First-principles data

compound  space group  functional  VRH shear modulus G [GPa]  Hill Young's modulus EH [GPa]  elastic modulus C11 [GPa]  elastic modulus C12 [GPa]  elastic modulus C44 [GPa]  isotropic Poisson ratio (VRH)
VK₃Te₄  No. 217  PET-OMAD-S (machine-learned potential)  3.82  10.55  29.47  7.03  1.48  0.379